Computed values

trigonal Ag2I6Te [P-31m, No. 162], sheet, 2 layers by HSE06+D3 -> mean NN distance 2.959 Å, vertical distance between the top and bottom atoms 10.52 Å, mean interlayer d-spacing 7.049 Å
ScGa [Cmcm], (100) surface, 4.0 Å film by r²SCAN -> mean NN distance 2.584 Å, slab thickness between the outermost nuclei 1.753 Å, minimum interatomic distance 2.487 Å
monoclinic Al6Co2Ni3Ru(100) surface [P2/m, No. 10], 18.1 Å film by GGA-PBEsol -> mean NN distance 2.452 Å, slab thickness between the outermost nuclei 16.36 Å, minimum interatomic distance 2.396 Å
rhombohedral LuPo2Tl(11-20) surface [R-3m, No. 166], 13.2 Å film by r²SCAN -> mean NN distance 3.126 Å, slab thickness between the outermost nuclei 11.65 Å, minimum interatomic distance 2.973 Å